Simulation summary

At the DFT-PBE level, Al$_5$YN$_6$ (P3m1, no. 156) shows a calculated bandgap of 2.56 eV.

According to DFT-PBEsol, Co$_3$La$_2$ (Cmce, no. 64) (+0.8% uniaxial strain along [001]) has a maximum first-shell bond length around cobalt of 2.415 Å and an average transverse strain of -0.359 %.

At the WC level, ideal β-cristobalite GeO$_2$ (Fd$\bar{3}$m, no. 227) (at 1.5 GPa) shows a CBM effective mass of 0.31 mₑ.

At the DFT-PBE level, Mn3AlB (Pm-3m) (at 10 GPa) shows a total magnetic moment per atom of 1.10 μB/atom.

At the DFT (LDA) level, HgCdAsBr (P3m1, no. 156) (on the lattice of CdHgAsCl) shows a mean density of states in a window of roughly ±0.2 eV centred on E$_F$ of 0.123 states/eV per atom.

According to PET-OMat-S (machine-learned potential), In5NP3As (Cm) has a G$_{VRH}$ of 31.78 GPa and a Young's modulus (Voigt–Reuss–Hill average) of 81.36 GPa.

At the DFT-PBEsol level, HfIn$_2$BaO$_6$ (P4/mmm, no. 123) shows a calculated direct band gap of 1.734 eV.

At the BLYP level, GaZnYO$_4$ (R3m, no. 160) (-0.8% biaxial strain in the (10-10) plane) shows a CBM effective mass of 0.37 mₑ.

At the HSE06@PBE level, a sheet of GaS shows a calculated bandgap of 3.36 eV.

At the DFT-PBE level, NbTaAsP (Imm2, no. 44) shows a maximum first-shell bond length around tantalum of 2.616 Å.

At the DFT-PBEsol level, an atomically thin sheet of TaS$_2$ (-1% biaxial strain in its plane) shows a calculated bandgap of 0.00 eV.

At the PBE+D3(BJ) level, ZrPtAs2Cl2 (P2/m) shows a formation energy per atom of -0.47 eV/atom.

At the GW (G0W0@PBEsol) level, Mg2TiGeO6 (R3) (on the lattice of Mg2SnGeO6) shows a calculated direct band gap of 5.081 eV.

According to DFT-PBEsol, YAl2Si2 (P-3m1) has a formation energy per atom of -0.41 eV/atom.

At the SevenNet-l3i5+D3(BJ) (machine-learned potential) level, hexagonal indium gallium aluminum oxide (In$_{2}$GaAlO$_{6}$) (P$\bar{6}$m2, No. 187) shows a formation energy per atom of -2.07 eV/atom.

At the DFT-PBEsol level, Pb$_2$SeTe (R$\bar{3}$m, no. 166) (at 2 GPa) shows a volume of 29.6 Å³/atom.